Calculated properties

At the r²SCAN+rVV10 level, rock salt ZnO with Na on 8.33% of the cation sites and compensating vacancies on 4.17% of the O sites (stress-free, one quasi-random Zn44Na4O46 cell) (remark: not checked against measurements) shows a lattice constant a of 4.274 Å.
According to DFT (LDA), a superlattice of alternating (100) layers of anatase TiO2 and SiO2 (2 and 2 cation planes in turn, stress-free, space group P2/m, the ideal anatase cell's axes) (remark: not checked against measurements) has a lattice constant a of 3.508 Å, a lattice constant b of 3.594 Å, a lattice constant c of 9.802 Å, a volume per formula unit of 30.87 Å³ and a largest deviation of a cell angle from 90° of 2.2 degrees.
At the DFT-PBEsol level, perovskite BaTiO3 with 3 Nd for Ba and 3 Al for Ti in 8 formula units (one quasi-random cell, stress-free, space group P1, pseudocubic axes a ≤ b ≤ c) (remark: not checked against measurements) shows a lattice constant a of 3.886 Å, a lattice constant b of 3.895 Å, a lattice constant c of 3.905 Å, a volume per formula unit of 59.11 Å³, a mean bond angle at the anions that join octahedra of 172.2 degrees and a largest deviation of a cell angle from 90° of 0.1 degrees.
According to DFT (LDA), rock-salt-structured ZnO with Zn-site Be substitution (4 in 16 f.u.) (one quasi-random cell, stress-free, space group P1, pseudocubic axes a ≤ b ≤ c) (remark: not checked against measurements; the rock-salt cell is probably only metastable; the rock-salt cell is far from its ideal form; functionals give different forms of the rock-salt cell) has a lattice constant a of 4.029 Å, a lattice constant b of 4.165 Å, a lattice constant c of 4.679 Å, a volume per formula unit of 19.62 Å³ and a largest deviation of a cell angle from 90° of 1.3 degrees.
According to DFT-PBEsol, NaCl-type ZnO with 4.17% Li and 4.17% B substitution on the cation sublattice (stress-free, one quasi-random Zn44Li2B2O48 cell) (remark: not checked against measurements) has a lattice constant a of 4.265 Å.
At the r²SCAN+rVV10 level, (Ca, Si) co-doped layered hexagonal GaN with 16.7% Ca and 16.7% Si on the cation sites, layers held flat (clamped to the wurtzite phase's (0001) plane at -2% biaxial strain, one quasi-random Ga32Ca8Si8N48 cell) (remark: not checked against measurements) shows a lattice constant a of 3.169 Å and a lattice constant c of 5.770 Å.
According to DFT-PBEsol, (Ca, Ti) co-doped layered hexagonal AlN with 8.33% Ca and 8.33% Ti on the cation sites, layers held flat (clamped to the wurtzite phase's (0001) plane at -1% biaxial strain, one quasi-random Al40Ca4Ti4N48 cell) (remark: not checked against measurements) has a lattice constant a of 3.155 Å and a lattice constant c of 4.513 Å.
According to DFT (LDA), SrZrO3 (perovskite, 8 f.u. cell, 1 Na in place of Sr, 1 F in place of O) (lowest arrangement found, stress-free, space group Pm, pseudocubic axes a ≤ b ≤ c) (remark: not checked against measurements) has a lattice constant a of 4.046 Å, a lattice constant b of 4.050 Å, a lattice constant c of 4.054 Å, a volume per formula unit of 66.43 Å³, a mean bond angle at the anions that join octahedra of 153.8 degrees and a largest deviation of a cell angle from 90° of 0.6 degrees.